Simulation summary

* Sc₃AlN (Pm-3m, cubic): DFT (r2SCAN) phonon-limited resistivity at 300 K along the best direction in r2SCAN 22.66 μΩ cm, ratio of the highest to the lowest resistivity by direction in r2SCAN 1, phonon-limited resistivity at 77 K by Ziman's formula in r2SCAN 1.74 μΩ cm, rise of the phonon-limited resistivity with temperature at 300 K in r2SCAN 0.42 % per K, Drude lifetime of the electrons at 300 K in r2SCAN 22.5 fs, plasma energy in r2SCAN 3.10 eV
* AcAg (Pm-3m, cubic): DFT (r2SCAN) phonon-limited resistivity at 300 K along the best direction in r2SCAN 17.71 μΩ cm
* Li₃Ca₄IrN₄ (Cmmm, orthorhombic): DFT (r2SCAN) phonon-limited resistivity at 300 K along the best direction in r2SCAN 2.35 μΩ cm, ratio of the highest to the lowest resistivity by direction in r2SCAN 835.25, phonon-limited resistivity at 77 K by Ziman's formula in r2SCAN 0.50 μΩ cm, rise of the phonon-limited resistivity with temperature at 300 K in r2SCAN 0.542 % per K, Drude lifetime of the electrons at 300 K in r2SCAN 71.9 fs, plasma energy in r2SCAN 3.11 eV
* YbNi₂B₂C (I4/mmm, tetragonal): DFT (r2SCAN) phonon-limited resistivity at 300 K along the best direction in r2SCAN 15.98 μΩ cm, ratio of the highest to the lowest resistivity by direction in r2SCAN 1.15, phonon-limited resistivity at 77 K by Ziman's formula in r2SCAN 1.68 μΩ cm, rise of the phonon-limited resistivity with temperature at 300 K in r2SCAN 0.442 % per K, Drude lifetime of the electrons at 300 K in r2SCAN 30.4 fs, plasma energy in r2SCAN 3.10 eV
* Ca2GaGe (Amm2): DFT (r2SCAN) phonon-limited resistivity at 300 K along the best direction in r2SCAN 15.77 μΩ cm
* V₂SnC MAX phase: DFT (r2SCAN) phonon-limited resistivity at 300 K along the best direction in r2SCAN 20.22 μΩ cm, ratio of the highest to the lowest resistivity by direction in r2SCAN 2.12, phonon-limited resistivity at 77 K by Ziman's formula in r2SCAN 2.58 μΩ cm, rise of the phonon-limited resistivity with temperature at 300 K in r2SCAN 0.41 % per K, Drude lifetime of the electrons at 300 K in r2SCAN 8.7 fs, plasma energy in r2SCAN 4.79 eV
* LaNi₂ZnAl₄ (Immm, orthorhombic): DFT (r2SCAN) phonon-limited resistivity at 300 K along the best direction in r2SCAN 11.17 μΩ cm, ratio of the highest to the lowest resistivity by direction in r2SCAN 1.71, phonon-limited resistivity at 77 K by Ziman's formula in r2SCAN 2.04 μΩ cm, rise of the phonon-limited resistivity with temperature at 300 K in r2SCAN 0.374 % per K, Drude lifetime of the electrons at 300 K in r2SCAN 15.3 fs, plasma energy in r2SCAN 4.69 eV
* Mg₂Pt₄Si (P4/mmm, tetragonal): DFT (r2SCAN) phonon-limited resistivity at 300 K along the best direction in r2SCAN 5.31 μΩ cm, ratio of the highest to the lowest resistivity by direction in r2SCAN 1.21, phonon-limited resistivity at 77 K by Ziman's formula in r2SCAN 1.09 μΩ cm, rise of the phonon-limited resistivity with temperature at 300 K in r2SCAN 0.36 % per K, Drude lifetime of the electrons at 300 K in r2SCAN 20.8 fs, plasma energy in r2SCAN 6.26 eV
* Sc3SnC (Pm-3m): DFT (r2SCAN) phonon-limited resistivity at 300 K along the best direction in r2SCAN 25.50 μΩ cm, ratio of the highest to the lowest resistivity by direction in r2SCAN 1, phonon-limited resistivity at 77 K by Ziman's formula in r2SCAN 2.27 μΩ cm, rise of the phonon-limited resistivity with temperature at 300 K in r2SCAN 0.41 % per K, Drude lifetime of the electrons at 300 K in r2SCAN 21.2 fs, plasma energy in r2SCAN 3.01 eV
* LaMg₃ (Fm-3m, cubic): DFT (r2SCAN) phonon-limited resistivity at 300 K along the best direction in r2SCAN 20.24 μΩ cm
* Sc₂HgH₂ (I4/mmm, tetragonal): DFT (r2SCAN) phonon-limited resistivity at 300 K along the best direction in r2SCAN 26.03 μΩ cm
* LaGaAl (P-6m2, hexagonal): DFT (r2SCAN) phonon-limited resistivity at 300 K along the best direction in r2SCAN 35.95 μΩ cm, ratio of the highest to the lowest resistivity by direction in r2SCAN 1.81, phonon-limited resistivity at 77 K by Ziman's formula in r2SCAN 7.72 μΩ cm, rise of the phonon-limited resistivity with temperature at 300 K in r2SCAN 0.35 % per K, Drude lifetime of the electrons at 300 K in r2SCAN 8.1 fs, plasma energy in r2SCAN 3.78 eV
* UZr₃C₄ (I4/mmm, tetragonal): DFT (r2SCAN) phonon-limited resistivity at 300 K along the best direction in r2SCAN 15.50 μΩ cm
* ZrPd2 (I4/mmm): DFT (r2SCAN) phonon-limited resistivity at 300 K along the best direction in r2SCAN 13.14 μΩ cm, ratio of the highest to the lowest resistivity by direction in r2SCAN 1.89, phonon-limited resistivity at 77 K by Ziman's formula in r2SCAN 2.91 μΩ cm, rise of the phonon-limited resistivity with temperature at 300 K in r2SCAN 0.351 % per K, Drude lifetime of the electrons at 300 K in r2SCAN 15.4 fs, plasma energy in r2SCAN 4.51 eV
* NbTc₂Ge (Fm-3m, cubic): DFT (r2SCAN) phonon-limited resistivity at 300 K along the best direction in r2SCAN 13.23 μΩ cm, ratio of the highest to the lowest resistivity by direction in r2SCAN 1, phonon-limited resistivity at 77 K by Ziman's formula in r2SCAN 1.67 μΩ cm, rise of the phonon-limited resistivity with temperature at 300 K in r2SCAN 0.373 % per K, Drude lifetime of the electrons at 300 K in r2SCAN 19.8 fs, plasma energy in r2SCAN 4.32 eV
* MgRh₄Al₃ (Im-3m, cubic): DFT (r2SCAN) phonon-limited resistivity at 300 K along the best direction in r2SCAN 2.72 μΩ cm, ratio of the highest to the lowest resistivity by direction in r2SCAN 1, phonon-limited resistivity at 77 K by Ziman's formula in r2SCAN 0.29 μΩ cm, rise of the phonon-limited resistivity with temperature at 300 K in r2SCAN 0.398 % per K, Drude lifetime of the electrons at 300 K in r2SCAN 71.4 fs, plasma energy in r2SCAN 5.02 eV
* LaNiSi3 (I4mm): DFT (r2SCAN) phonon-limited resistivity at 300 K along the best direction in r2SCAN 11.37 μΩ cm, ratio of the highest to the lowest resistivity by direction in r2SCAN 3.86, phonon-limited resistivity at 77 K by Ziman's formula in r2SCAN 1.70 μΩ cm, rise of the phonon-limited resistivity with temperature at 300 K in r2SCAN 0.392 % per K, Drude lifetime of the electrons at 300 K in r2SCAN 15.7 fs, plasma energy in r2SCAN 4.55 eV
* CaHo₃Ni₄B₁₆ (I-4m2, tetragonal): DFT (r2SCAN) phonon-limited resistivity at 300 K along the best direction in r2SCAN 29.74 μΩ cm, ratio of the highest to the lowest resistivity by direction in r2SCAN 1.14, phonon-limited resistivity at 77 K by Ziman's formula in r2SCAN 2.33 μΩ cm, rise of the phonon-limited resistivity with temperature at 300 K in r2SCAN 0.499 % per K, Drude lifetime of the electrons at 300 K in r2SCAN 29.3 fs, plasma energy in r2SCAN 2.32 eV
* Hf₂PdSb₃ (P-4m2, tetragonal): DFT (r2SCAN) phonon-limited resistivity at 300 K along the best direction in r2SCAN 30.34 μΩ cm
* CsCl-type FeSi: DFT (r2SCAN) phonon-limited resistivity at 300 K along the best direction in r2SCAN 12.37 μΩ cm, ratio of the highest to the lowest resistivity by direction in r2SCAN 1, phonon-limited resistivity at 77 K by Ziman's formula 1.91 μΩ cm, rise of the phonon-limited resistivity with temperature at 300 K in r2SCAN 0.38 % per K, Drude lifetime of the electrons at 300 K in r2SCAN 79.1 fs, plasma energy in r2SCAN 2.24 eV
* YRhSi₃ (I4mm, tetragonal): DFT (r2SCAN) phonon-limited resistivity at 300 K along the best direction in r2SCAN 25.94 μΩ cm, ratio of the highest to the lowest resistivity by direction in r2SCAN 1.14, phonon-limited resistivity at 77 K by Ziman's formula in r2SCAN 3.60 μΩ cm, rise of the phonon-limited resistivity with temperature at 300 K in r2SCAN 0.383 % per K, Drude lifetime of the electrons at 300 K in r2SCAN 9.2 fs, plasma energy in r2SCAN 4.43 eV
* SrLaH₄ (P4/mmm, tetragonal): DFT (r2SCAN) phonon-limited resistivity at 300 K along the best direction in r2SCAN 32.64 μΩ cm
* Y3As2Te (P-3m1): DFT (r2SCAN) phonon-limited resistivity at 300 K along the best direction in r2SCAN 15.61 μΩ cm, ratio of the highest to the lowest resistivity by direction in r2SCAN 2.94, phonon-limited resistivity at 77 K by Ziman's formula in r2SCAN 2.98 μΩ cm, rise of the phonon-limited resistivity with temperature at 300 K in r2SCAN 0.363 % per K, Drude lifetime of the electrons at 300 K in r2SCAN 21.0 fs, plasma energy in r2SCAN 3.42 eV
* HoScB₄ (Pbam, orthorhombic): DFT (r2SCAN) phonon-limited resistivity at 300 K along the best direction in r2SCAN 29.73 μΩ cm
* ThIr₂Si₂ (I4/mmm, tetragonal): DFT (r2SCAN) phonon-limited resistivity at 300 K along the best direction in r2SCAN 11.52 μΩ cm, ratio of the highest to the lowest resistivity by direction in r2SCAN 2.54, phonon-limited resistivity at 77 K by Ziman's formula in r2SCAN 2.81 μΩ cm, rise of the phonon-limited resistivity with temperature at 300 K 0.38 % per K, Drude lifetime of the electrons at 300 K in r2SCAN 16.7 fs, plasma energy in r2SCAN 3.89 eV
* Mg₂Rh₄TlPb (P4/mmm, tetragonal): DFT (r2SCAN) phonon-limited resistivity at 300 K along the best direction in r2SCAN 5.12 μΩ cm, ratio of the highest to the lowest resistivity by direction in r2SCAN 1, phonon-limited resistivity at 77 K by Ziman's formula in r2SCAN 0.88 μΩ cm, rise of the phonon-limited resistivity with temperature at 300 K in r2SCAN 0.36 % per K, Drude lifetime of the electrons at 300 K 54.0 fs, plasma energy in r2SCAN 4.21 eV
* ScNbB4 (Immm): DFT (r2SCAN) phonon-limited resistivity at 300 K along the best direction in r2SCAN 7.70 μΩ cm, ratio of the highest to the lowest resistivity by direction in r2SCAN 1.09, phonon-limited resistivity at 77 K by Ziman's formula in r2SCAN 0.41 μΩ cm, rise of the phonon-limited resistivity with temperature at 300 K 0.511 % per K, Drude lifetime of the electrons at 300 K in r2SCAN 33.9 fs, plasma energy in r2SCAN 4.24 eV
* C16 CuAl₂: DFT (r2SCAN) phonon-limited resistivity at 300 K along the best direction in r2SCAN 5.42 μΩ cm, ratio of the highest to the lowest resistivity by direction in r2SCAN 1.04, phonon-limited resistivity at 77 K by Ziman's formula in r2SCAN 0.68 μΩ cm, rise of the phonon-limited resistivity with temperature at 300 K 0.382 % per K, Drude lifetime of the electrons at 300 K in r2SCAN 11.5 fs, plasma energy in r2SCAN 8.72 eV
* ScCuSn (P6₃mc, hexagonal): DFT (r2SCAN) phonon-limited resistivity at 300 K along the best direction in r2SCAN 16.57 μΩ cm, ratio of the highest to the lowest resistivity by direction in r2SCAN 2.92, phonon-limited resistivity at 77 K by Ziman's formula in r2SCAN 3.09 μΩ cm, rise of the phonon-limited resistivity with temperature at 300 K in r2SCAN 0.366 % per K, Drude lifetime of the electrons at 300 K in r2SCAN 58.8 fs, plasma energy in r2SCAN 1.98 eV
* ZrNiZn₂ (F-43m, cubic): DFT (r2SCAN) phonon-limited resistivity at 300 K along the best direction in r2SCAN 52.40 μΩ cm, ratio of the highest to the lowest resistivity by direction in r2SCAN 1, phonon-limited resistivity at 77 K by Ziman's formula in r2SCAN 10.19 μΩ cm, rise of the phonon-limited resistivity with temperature at 300 K in r2SCAN 0.35 % per K, Drude lifetime of the electrons at 300 K 10.5 fs, plasma energy in r2SCAN 2.98 eV
* Ni₃In₂S₂ shandite: DFT (r2SCAN) phonon-limited resistivity at 300 K along the best direction in r2SCAN 20.55 μΩ cm
* Tl₂Sb (P-62m, hexagonal): DFT (r2SCAN) phonon-limited resistivity at 300 K along the best direction in r2SCAN 120.90 μΩ cm, ratio of the highest to the lowest resistivity by direction in r2SCAN 1.49, phonon-limited resistivity at 77 K by Ziman's formula in r2SCAN 37.79 μΩ cm, rise of the phonon-limited resistivity with temperature at 300 K in r2SCAN 0.336 % per K, Drude lifetime of the electrons at 300 K in r2SCAN 3.9 fs, plasma energy in r2SCAN 2.85 eV